Computed values

rev-vdW-DF2 run on α-cristobalite SiO2(101) with 4.9 single silanols per nm², band of the O-H stretch of hydrogen-bonded OH bonded to Si (the higher in wavenumber of 2 such; one mode per cell) at the reacting site before the step O-Mo(NMe2)3* → O-MoH(NMe2)2* + MeN=CH2 (earlier: Mo(NMe2)4 binds at O-H and loses NMe2 as HNMe2), 1.6 nm² cell (remark: not checked against measurements) finished: infrared intensity (per cell, field normal to the surface) = 13 km/mol